First-principles data

Crystal  Symmetry  Case  Theory  Remark  ¹⁷⁷Hf Fermi contact hyperfine interaction [MHz]  ¹⁷⁷Hf anisotropic hyperfine parameter b (A∥ = a + 2b) [MHz]
o-hafnium dioxide  Pca21, no. 29  Sr(Hf)–Y(Hf) complex, charge 0, spin 1/2, about C1 symmetry, nucleus: Hf with 7 O at 2.06 to 2.27 Å, 2.1 Å from the atom with the most spin  DD-PBE0 on HSE06 geometries  a lower, rearranged state exists; the electron may be partly the host's own; the isotropic part lacks core polarization  -18.7  -0.66